PBE0-D3(BJ)//ωB97X-D3(BJ) run on pre-reaction complex of the gas-phase reaction Al(CH₃)₃ + Si(OH)(OSiH₃)₃ → Al(CH₃)₂(OH) + Si(CH₃)(OSiH₃)₃, singlet; second reactant: a molecular model of a lone silanol; surface modeled: silica (remark: not checked against measurements) finished: ΔH_298 with respect to the isolated reactants = -74.5 kJ/mol
r2SCAN-D4//ωB97X-D3(BJ) run on product complex that precedes separation into Si(CH₃)₃(OCH₂) and Si(OH)(OSiH₃)₃ in the vapor-phase Si(CH₃)₃(OCH₃) + Si(O)(OSiH₃)₃ reaction, doublet; second reactant: a molecular model of a non-bridging oxygen, which is an Si-O radical; surface modeled: silica (remark: not checked against measurements) finished: ΔH_298 with respect to the isolated reactants = -147.0 kJ/mol
PBE0-D3(BJ)//ωB97X-D3(BJ) run on reactant complex of the gas-phase abstraction Ru(EtCp)(dmpd) + H → Ru(CH3C(CH2)CHC(CH2)CH2)(EtCp) + H2, doublet; dmpd: 2,4-dimethylpentadienyl (remark: not checked against measurements) finished: ΔH_298 with respect to the isolated reactants = -75.9 kJ/mol
PBE0-D3(BJ)//ωB97X-D3(BJ) run on product complex of the gas-phase protolysis Mo(CH2CHCH2)Cp(CO)2 + CH3OH → Mo(CH2CHCH2)(CH3O)(CO)2 + CpH, singlet state (remark: not checked against measurements) finished: ΔH_298 with respect to the isolated reactants = 128.8 kJ/mol
ωB97M-V//ωB97X-D3(BJ) run on intermediate of the gas-phase oxidative addition RhCp(CO) + CH4 → RhH(CH3)Cp(CO), singlet, both breaking and forming bonds present (remark: not checked against measurements) finished: ΔH_298 with respect to the isolated reactants = -48.0 kJ/mol
ωB97M-V//ωB97X-D3(BJ) run on reactant-complex minimum on the gas-phase potential energy surface for the protolysis TiI₄ + HN(CH₃)₂ → Ti(N(CH₃)₂)I3 + HI, singlet state (remark: not checked against measurements) finished: ΔH_298 with respect to the isolated reactants = -70.9 kJ/mol
PBE0-D3(BJ)//ωB97X-D3(BJ) run on gas-phase adduct of RuF₅ with Si₂H₆ preceding the silylation step that forms Ru(SiH₃)F₄ and SiH₃F, total spin 3/2 (remark: not checked against measurements) finished: ΔH_298 with respect to the isolated reactants = -80.5 kJ/mol
PW6B95-D3(BJ)//ωB97X-D3(BJ) run on product complex of the gas-phase protolysis CoCp2 + HCl → CoCpCl + CpH, multiplicity = 2 (remark: not checked against measurements) finished: ΔH_298 with respect to the isolated reactants = -17.0 kJ/mol
PBE0-D3(BJ)//ωB97X-D3(BJ) run on gas-phase ligand-exchange intermediate (reactants In(CH₃)₃ + Al(C₂H₅)₃, products In(C₂H₅)(CH₃)₂ + Al(C₂H₅)₂(CH₃)), singlet, both breaking and forming bonds present (remark: not checked against measurements) finished: ΔH_298 with respect to the isolated reactants = -65.6 kJ/mol
PBE0-D3(BJ)//ωB97X-D3(BJ) run on reactant complex for gas-phase abstraction from GeCl₂ by SiH₃ to give GeCl and SiH₃Cl, multiplicity = 2 (remark: not checked against measurements) finished: ΔH_298 with respect to the isolated reactants = -122.7 kJ/mol
PBE0-D3(BJ)//ωB97X-D3(BJ) run on the reactant complex of the gas-phase abstraction Zn(C2H5)2 + OH → Zn(CH3CH)(C2H5) + H2O, doublet (remark: not checked against measurements) finished: ΔH_298 with respect to the isolated reactants = -169.2 kJ/mol
ωB97M-V//ωB97X-D3(BJ) run on post-reaction complex for the gas-phase ligand metathesis ZrCl₄ + Al(C₂H₅)₃ → Zr(C₂H₅)Cl₃ + Al(C₂H₅)₂Cl, singlet state (remark: not checked against measurements) finished: ΔH_298 with respect to the isolated reactants = -92.3 kJ/mol